First-principles data

formula  case  functional  remark  result
two-atom system of uncharged K and Hg in free space  pair energy minus the sum of the isolated-atom energies, lowest state found  scalar-relativistic r2SCAN  not checked against measurements  interaction energy (0.3 Å apart) 8739.3 eV; interaction energy (0.35 Å apart) 5885.5 eV; interaction energy (0.4 Å apart) 4073.8 eV; interaction energy (0.45 Å apart) 2887.9 eV; interaction energy (0.5 Å apart) 2101.6 eV; interaction energy (0.6 Å apart) 1191.0 eV
two-atom system of uncharged Ni and Cu in free space  pair energy minus the sum of the isolated-atom energies, lowest state found  scalar-relativistic LDA  not checked against measurements  interaction energy (1.2 Å apart) 27.41 eV; interaction energy (1.3 Å apart) 15.41 eV; interaction energy (1.4 Å apart) 8.043 eV; interaction energy (1.5 Å apart) 3.515 eV; interaction energy (1.6 Å apart) 0.732 eV; interaction energy (1.8 Å apart) -1.953 eV
two-atom system of uncharged Br and In in free space  pair energy minus the sum of the isolated-atom energies, lowest state found  scalar-relativistic ωB97M-V  not checked against measurements  interaction energy (0.3 Å apart) 10265.6 eV; interaction energy (0.35 Å apart) 6957.9 eV; interaction energy (0.4 Å apart) 4930.5 eV; interaction energy (0.45 Å apart) 3471.4 eV; interaction energy (0.5 Å apart) 2500.8 eV; interaction energy (0.6 Å apart) 1410.0 eV
two-atom system of uncharged N and Nb in free space  pair energy minus the sum of the isolated-atom energies, lowest state found  scalar-relativistic r2SCAN  not checked against measurements  interaction energy (1 Å apart) 32.83 eV; interaction energy (1.1 Å apart) 15.84 eV; interaction energy (1.2 Å apart) 5.824 eV; interaction energy (1.3 Å apart) -0.071 eV; interaction energy (1.4 Å apart) -3.441 eV; interaction energy (1.5 Å apart) -5.191 eV
two-atom system of uncharged Na and Cd in free space  pair energy minus the sum of the isolated-atom energies, lowest state found  scalar-relativistic MP2  not checked against measurements  interaction energy (1.1 Å apart) 62.31 eV; interaction energy (1.2 Å apart) 40.40 eV; interaction energy (1.3 Å apart) 26.71 eV; interaction energy (1.4 Å apart) 18.05 eV; interaction energy (1.5 Å apart) 12.48 eV; interaction energy (1.6 Å apart) 8.818 eV
two-atom system of uncharged K and Rb in free space  pair energy minus the sum of the isolated-atom energies, lowest state found  scalar-relativistic PBE0  not checked against measurements  interaction energy (0.25 Å apart) 7712.7 eV; interaction energy (0.3 Å apart) 5045.1 eV; interaction energy (0.35 Å apart) 3502.9 eV; interaction energy (0.4 Å apart) 2518.7 eV; interaction energy (0.45 Å apart) 1788.7 eV; interaction energy (0.5 Å apart) 1300.8 eV
an isolated pair of neutral Na and Cs atoms  lowest electronic state found, relative to the separate atoms  scalar-relativistic CCSD(T)  not checked against measurements  interaction energy (2 Å apart) 4.149 eV; interaction energy (2.2 Å apart) 2.198 eV; interaction energy (2.4 Å apart) 1.131 eV; interaction energy (2.6 Å apart) 0.497 eV; interaction energy (2.8 Å apart) 0.087 eV; interaction energy (3 Å apart) -0.192 eV
two-atom system of uncharged Li and Be in free space  pair energy minus the sum of the isolated-atom energies, lowest state found  scalar-relativistic MP2  not checked against measurements  interaction energy (0.25 Å apart) 262.5 eV; interaction energy (0.3 Å apart) 186.4 eV; interaction energy (0.35 Å apart) 134.9 eV; interaction energy (0.4 Å apart) 99.15 eV; interaction energy (0.45 Å apart) 73.97 eV; interaction energy (0.5 Å apart) 56.03 eV
two-atom system of uncharged Mn and Co in free space  pair energy minus the sum of the isolated-atom energies, lowest state found  scalar-relativistic LDA  not checked against measurements  interaction energy (0.25 Å apart) 7346.2 eV; interaction energy (0.3 Å apart) 4719.9 eV; interaction energy (0.35 Å apart) 3202.1 eV; interaction energy (0.4 Å apart) 2270.8 eV; interaction energy (0.45 Å apart) 1589.8 eV; interaction energy (0.5 Å apart) 1104.3 eV
two-atom system of uncharged S and Zr in free space  pair energy minus the sum of the isolated-atom energies, lowest state found  scalar-relativistic PBE0  not checked against measurements  interaction energy (0.2 Å apart) 11600.1 eV; interaction energy (0.25 Å apart) 7098.6 eV; interaction energy (0.3 Å apart) 4639.6 eV; interaction energy (0.35 Å apart) 3215.4 eV; interaction energy (0.4 Å apart) 2319.5 eV; interaction energy (0.45 Å apart) 1666.6 eV
two-atom system of uncharged Cd and Tl in free space  pair energy minus the sum of the isolated-atom energies, lowest state found  scalar-relativistic Hartree-Fock  not checked against measurements  interaction energy (0.4 Å apart) 8544.8 eV; interaction energy (0.45 Å apart) 5973.1 eV; interaction energy (0.5 Å apart) 4322.3 eV; interaction energy (0.6 Å apart) 2428.4 eV; interaction energy (0.7 Å apart) 1410.9 eV; interaction energy (0.8 Å apart) 842.2 eV
an isolated pair of neutral Be and Ba atoms  lowest electronic state found, relative to the separate atoms  scalar-relativistic PBE0  not checked against measurements  interaction energy (1.5 Å apart) 9.698 eV; interaction energy (1.6 Å apart) 7.009 eV; interaction energy (1.8 Å apart) 3.799 eV; interaction energy (2 Å apart) 1.976 eV; interaction energy (2.2 Å apart) 0.921 eV; interaction energy (2.4 Å apart) 0.381 eV
two-atom system of uncharged Sb and W in free space  pair energy minus the sum of the isolated-atom energies, lowest state found  scalar-relativistic PBE0  not checked against measurements; lacks spin-orbit coupling, which matters here  interaction energy (1.8 Å apart) 7.933 eV; interaction energy (2 Å apart) 1.050 eV; interaction energy (2.2 Å apart) -1.702 eV; interaction energy (2.4 Å apart) -2.518 eV
an isolated pair of neutral Kr and Cd atoms  lowest electronic state found, relative to the separate atoms  scalar-relativistic r2SCAN  not checked against measurements  interaction energy (0.3 Å apart) 10348.1 eV; interaction energy (0.35 Å apart) 7022.9 eV; interaction energy (0.4 Å apart) 4981.4 eV; interaction energy (0.45 Å apart) 3507.2 eV; interaction energy (0.5 Å apart) 2529.9 eV; interaction energy (0.6 Å apart) 1430.6 eV
two-atom system of uncharged Be and O in free space  pair energy minus the sum of the isolated-atom energies, lowest state found  scalar-relativistic PBE0  not checked against measurements  interaction energy (0.6 Å apart) 62.35 eV; interaction energy (0.7 Å apart) 35.18 eV; interaction energy (0.8 Å apart) 17.44 eV; interaction energy (0.9 Å apart) 6.636 eV; interaction energy (1 Å apart) 0.527 eV; interaction energy (1.1 Å apart) -2.685 eV
two-atom system of uncharged Ti and Os in free space  pair energy minus the sum of the isolated-atom energies, lowest state found  scalar-relativistic Hartree-Fock  not checked against measurements; lacks spin-orbit coupling, which matters here  interaction energy (1.6 Å apart) 6.980 eV; interaction energy (1.8 Å apart) 3.359 eV
two-atom system of uncharged N and Hg in free space  pair energy minus the sum of the isolated-atom energies, lowest state found  scalar-relativistic PBE0  not checked against measurements  interaction energy (0.2 Å apart) 8790.9 eV; interaction energy (0.25 Å apart) 5449.7 eV; interaction energy (0.3 Å apart) 3551.8 eV; interaction energy (0.35 Å apart) 2389.2 eV; interaction energy (0.4 Å apart) 1666.9 eV; interaction energy (0.45 Å apart) 1200.2 eV
two-atom system of uncharged Sn and La in free space  pair energy minus the sum of the isolated-atom energies, lowest state found  scalar-relativistic CCSD(T)  not checked against measurements; less sure, as one determinant describes the pair poorly  interaction energy (1.8 Å apart) 14.72 eV; interaction energy (2 Å apart) 5.790 eV
two-atom system of uncharged N and Ta in free space  pair energy minus the sum of the isolated-atom energies, lowest state found  scalar-relativistic PBE0  not checked against measurements  interaction energy (0.5 Å apart) 761.0 eV; interaction energy (0.6 Å apart) 418.7 eV; interaction energy (0.7 Å apart) 234.9 eV
two-atom system of uncharged Li and Mo in free space  pair energy minus the sum of the isolated-atom energies, lowest state found  scalar-relativistic MP2  not checked against measurements; less sure, as one determinant describes the pair poorly  interaction energy (1.6 Å apart) 3.531 eV; interaction energy (1.8 Å apart) 1.657 eV; interaction energy (2 Å apart) 0.550 eV; interaction energy (2.2 Å apart) -0.093 eV; interaction energy (2.4 Å apart) -0.435 eV
two-atom system of uncharged Nb and In in free space  pair energy minus the sum of the isolated-atom energies, lowest state found  scalar-relativistic CCSD(T)  not checked against measurements  interaction energy (0.4 Å apart) 5541.0 eV; interaction energy (0.45 Å apart) 3941.7 eV; interaction energy (0.5 Å apart) 2905.0 eV; interaction energy (0.6 Å apart) 1676.2 eV; interaction energy (0.7 Å apart) 990.2 eV; interaction energy (0.8 Å apart) 584.3 eV
two-atom system of uncharged Br and Hg in free space  pair energy minus the sum of the isolated-atom energies, lowest state found  scalar-relativistic PBE0  not checked against measurements  interaction energy (0.35 Å apart) 9573.9 eV; interaction energy (0.4 Å apart) 6608.7 eV; interaction energy (0.45 Å apart) 4662.8 eV; interaction energy (0.5 Å apart) 3317.9 eV; interaction energy (0.6 Å apart) 1770.3 eV; interaction energy (0.7 Å apart) 1024.6 eV
an isolated pair of neutral Zn and Ge atoms  lowest electronic state found, relative to the separate atoms  scalar-relativistic ωB97M-V  not checked against measurements  interaction energy (1.2 Å apart) 39.84 eV; interaction energy (1.3 Å apart) 25.46 eV; interaction energy (1.4 Å apart) 16.33 eV; interaction energy (1.5 Å apart) 10.40 eV; interaction energy (1.6 Å apart) 6.492 eV; interaction energy (1.8 Å apart) 2.180 eV
an isolated pair of neutral Tc and La atoms  lowest electronic state found, relative to the separate atoms  scalar-relativistic Hartree-Fock  not checked against measurements  interaction energy (1.4 Å apart) 41.97 eV; interaction energy (1.5 Å apart) 26.30 eV; interaction energy (1.6 Å apart) 16.51 eV; interaction energy (1.8 Å apart) 6.431 eV; interaction energy (2 Å apart) 2.683 eV